Simulation summary

When an isolated TiO₂(101) slab of 6 cation layers cleaved from bulk anatase (I41/amd) (Sc-doped on Ti sites in a 2×1 cell, 2 Sc and 1 O vacancy per 39 Å² cell, bare, dopants in the middle layers) is calculated with one-shot HSE06 on r²SCAN+rVV10 orbitals and geometries (remark: not checked against measurements; the k-mesh can miss a band edge), the ionisation energy I measured to the upper of the slab's two vacuum levels is 8.46 eV and the IP (surface with the lower vacuum level) is 8.19 eV.